Computed values

| crystal | symmetry | theory | remark | energy of mixing from YAl and ScAl in the Pm-3m structure [meV/atom] |
|---|---|---|---|---|
| Al4ScY3 | Im-3m | DFT (LDA) | doubtful: it includes the strain energy of another functional's geometry | 26.89 |
| Al2ScY | P4/mmm | rSCAN | doubtful: it includes the strain energy of another functional's geometry | 38.26 |